With r2SCAN meta-GGA, we obtain for Nb4GaC2As (space group P-6m2) a mean density of states in a window of roughly ±0.2 eV centred on E<sub>F</sub> of 0.330 states/eV per atom.

With r2SCAN meta-GGA, we obtain for Sc5Co (space group C2/m) a mean density of states in a window of roughly ±0.2 eV centred on E<sub>F</sub> of 1.206 states/eV per atom.

With SevenNet-l3i5 (machine-learned potential), we obtain for CTa<sub>2</sub>Zn<sub>2</sub> (space group R-3m, no. 166) a c<sub>44</sub> of 27.98 GPa, a Poisson's ratio (Voigt–Reuss–Hill average) of 0.363, a longitudinal acoustic velocity (polycrystalline average) of 3.986 km s⁻¹, a v<sub>t</sub> (polycrystal) of 1.851 km s⁻¹ and a Debye temperature derived from elastic moduli of 252.2 K.

Calculations on F<sub>6</sub>NO<sub>2</sub>Sb (space group Cmmm, no. 65) with DFT-LDA (remark: doubtful: it includes the strain energy of another functional's geometry) yield a heat of formation of -1.87 eV atom⁻¹.

Calculations on S<sub>4</sub>Se<sub>6</sub>Ti<sub>5</sub> (space group C2/m, no. 12) (lattice parameters set to Hf<sub>5</sub>S<sub>4</sub>Se<sub>6</sub> values) with r²SCAN+D3(BJ) yield an average distance from each atom to its closest neighbor of 2.486 Å and a mean distance d<sub>avg</sub> of the 6 nearest atoms from the Ti site of 2.550 Å.

Calculations on La2CdS4 (space group Fd-3m) with SevenNet-0 (machine-learned potential) yield a lowest zone-center optical phonon frequency (negative if imaginary) of 41.92 cm-1.

With PBE0, we obtain for BaO<sub>3</sub>Sr<sub>3</sub> (space group Imm2, no. 44) a calculated E<sub>g</sub>^dir of 1.228 eV.

Calculations on caesium hexafluoroosmate(V) (space group R-3m, no. 166) with DFT (PBEsol) (remark: doubtful) yield a hole conductivity effective mass (directional harmonic mean) of 8.902 m_0.

Calculations on Ag<sub>7</sub>Al<sub>2</sub>AuSb (space group Cm, no. 8) with r2SCAN meta-GGA yield a theoretical density of 9.640 g/cm³, an average distance from each atom to its closest neighbor of 2.770 Å, a cell length a of 14.77 Å, a b lattice parameter of 4.072 Å, a lattice parameter c of 6.736 Å and a conventional unit cell angle β of 106.5 °.

With r²SCAN+SOC, we obtain for Co6LiZnGa4 (space group I4/mmm) (-0.5% biaxial strain in the (100) plane) a calculated bandgap of 0.00 eV.

Calculations on As<sub>4</sub>In<sub>7</sub>Sb<sub>3</sub> (space group R3, no. 146) with DFT (PBEsol) yield a G<sub>Hill</sub> of 23.25 GPa, a Young's modulus E in the Hill approximation of 60.29 GPa, a c<sub>11</sub> of 85.20 GPa, a c<sub>12</sub> of 34.09 GPa, a c<sub>13</sub> of 28.88 GPa and a c<sub>33</sub> of 90.89 GPa.

With PET-OMat-S (machine-learned potential), we obtain for Al<sub>3</sub>Ir<sub>3</sub>Ni<sub>2</sub>Ti<sub>2</sub> (space group P4mm, no. 99) a K<sub>0</sub> of 195 GPa.

Calculations on Ti3Pd5 (space group P4/mmm) (-2.4% uniaxial strain along [100]) with HSE03 yield a mean atomic volume of 15.3 Å3/atom.

With r2SCAN meta-GGA, we obtain for dimagnesium silicate (space group P-3m1, no. 164) (uniaxial strain ε = -2.25% along [1-100]) a cell length a of 5.840 Å, a lattice parameter c of 4.786 Å, a theoretical density of 3.255 g/cm³, an average distance from each atom to its closest neighbor of 1.760 Å, a smallest first-neighbour distance of oxygen of 1.615 Å and a d<sub>max</sub> from O to its first coordination shell of 1.655 Å. In experiments on unstrained Mg2SiO4 (olivine, Pnma), the density is 3.217 g/cm³.

With rVV10, we obtain for C8H6N2O2Te4 (space group P-1) (+1.5% biaxial strain in the (010) plane) a mean atomic volume of 14.9 Å3/atom.

With r2SCAN meta-GGA, we obtain for CoNi<sub>2</sub>PtW<sub>2</sub> (space group P4mm, no. 99) a mean density of states in a window of roughly ±0.2 eV centred on E<sub>F</sub> of 0.757 states/eV per atom, a spin polarization near E<sub>F</sub> of -27.37 % and a maximum local spin moment of 1.760 μ_B.